crystal, space group, case, method, remark, result
CaLaGaSi, "Amm2, #38", -, GGA-PBEsol, -, polycrystalline shear wave velocity 2.787 km/s; Debye temperature Θ_D from the average sound velocity 314.5 K
ZrSn, "Cmcm, #63", -, HSE, -, computed bandgap energy 0.00 eV
SrGeBr6, "R-3m, #166", -, r²SCAN, -, computed bandgap energy 0.96 eV
PbTaNO2, "P4mm, #99", -, SevenNet-l3i5 (machine-learned potential), -, heat of formation -1.58 eV/atom
ordered Rb0.5Li0.5HBrCl, "C2, #5", -2.4% uniaxial strain along [010], r²SCAN, -, CBM effective mass 0.44 mₑ
C10H8Cl2CuI2N2, "P-1, #2", "+1.5% uniaxial strain along [100], other dimensions held", PBEsol+DMFT, -, largest local d moment surviving at long times in the paramagnet 0.702 μB; max. instantaneous d moment 0.857 μB
LaMnPdSb2, "P4/nmm, #129", -, r²SCAN, -, calculated density 7.580 g/cc; nearest-neighbor distance averaged over all atoms 2.799 Å; a 4.886 Å; cell length c 9.982 Å; average of the 5 shortest interatomic distances from the Mn site 2.664 Å
Ag2RuBr6, "R-3, #148", -, r2SCAN+rVV10, -, heat of formation -0.60 eV/atom
CaAs2O4, "I4/mmm, #139", -, r²SCAN, doubtful: two programs disagree under PBEsol, computed minimum direct energy gap 1.563 eV
Cs4Ag2AsSb, Amm2, -, HSE, -, computed bandgap energy 1.66 eV
La2PtLi, "Pmc2_1, #26", -, r²SCAN, -, computed bandgap energy 0.00 eV
ordered CsMgZn3As1.5P1.5, "Fmm2, #42", Fmm2 order with 47% unlike pairs, r²SCAN, -, volume per atom 23.2 Å^3/atom